Calculated properties

1. WAlO4 (C2/m), -2% biaxial strain in the (001) plane: DFT-PBEsol theoretical band gap 1.01 eV